Simulation summary

GaInO₃ II, at 6 GPa
functional: PBEsol+D3
theoretical smallest direct gap: 1.931 eV
experiment: GaInO3 (β-Ga2O3 type, C2/m) at ambient pressure: band gap = 3.3 eV (approximate)

B₂NP [P4̄m2], +1% uniaxial strain along [001], other dimensions held
functional: GW (G0W0@PBEsol)
theoretical smallest direct gap: 1.379 eV

hexagonal lithium phosphide [P6₃/mmc], +2% biaxial strain in the (0001) plane
functional: GW (G0W0@PBE)
theoretical smallest direct gap: 2.977 eV

zinc-blende ZnS, +1% biaxial strain in the (001) plane
functional: HSE06
theoretical smallest direct gap: 3.404 eV
experiment: unstrained ZnS (sphalerite, F-43m): band gap = 3.6 eV